PBEsol gives a neutral vacancy on the magnesium sublattice (V_Mg) (site 2 of 2) in Mg3GeSi4N8 (space group No. 5) (32-atom supercell, referenced to the pure elements) an E_f of 2.11 eV.
r2SCAN gives neutral antisite aluminum on the zinc sublattice (Al_Zn) (next to 3 Al and 6 Mg) in MgZnAl (space group No. 157) (27-atom supercell, referenced to the pure elements) an E_f of 0.31 eV.
PET-MAD-S 1.6 (machine-learned potential) predicts that neutral antisite silver on the magnesium sublattice (Ag_Mg) in MgAg2Cu (space group No. 119) (36-atom supercell, referenced to the pure elements) has an E_f of 0.60 eV.
PET-OMat-S (machine-learned potential) gives a neutral vacancy on the tellurium sublattice (V_Te) (site 1 of 6) in a sheet of BiIn2SbTe6 (20-atom supercell, referenced to the pure elements) an E_f of 0.72 eV.
PET-OMAD-S+D3(BJ) (machine-learned potential) predicts that a neutral vacancy on the gallium sublattice (V_Ga) (site 4 of 4) in In4Ga4SSe7 (space group No. 1) (32-atom supercell, referenced to the pure elements) has an E_f of 1.84 eV.
rVV10 gives a neutral vacancy on the tungsten sublattice (V_W) in NbWS3Se (space group No. 6) (36-atom supercell, referenced to the pure elements) an E_f of 4.60 eV.
PET-OMAD-S (machine-learned potential) predicts that a neutral vacancy on the vanadium sublattice (v_V) in Zr2V3Al (space group No. 166) (24-atom supercell, referenced to the pure elements) has an E_f of 1.55 eV.
r2SCAN gives a neutral vacancy on the bismuth sublattice (V_Bi) in Ca2AgBiSe4 (space group No. 10) (32-atom supercell, referenced to the pure elements) an E_f of 3.10 eV.
SCAN+rVV10 predicts that a neutral vacancy on the scandium sublattice (V_Sc) (5-fold site) in Sc10As3Se3 (space group No. 157) (48-atom supercell, referenced to the pure elements) (remark: doubtful: it includes the strain energy of another functional's geometry) has an E_f of 1.37 eV.
PBEsol gives a neutral H interstitial in HfPdCu (space group P4/nmm) (24-atom cell, from the pure elements) an E_f of 0.09 eV.
r2SCAN+SOC predicts that a neutral vacancy on the gold sublattice (V_Au) (next to 4 Au and 8 Pd) in Pd4Au3Al (space group No. 139) (32-atom supercell, referenced to the pure elements) (remark: doubtful: it includes the strain energy of another functional's geometry) has an E_f of 1.43 eV.
HSE06 gives a neutral vacancy on the phosphorus sublattice (V_P) (site 4 of 6) in Ga4P3As (space group No. 6) (32-atom supercell, referenced to the pure elements) (remark: doubtful: it includes the strain energy of another functional's geometry) an E_f of 3.61 eV.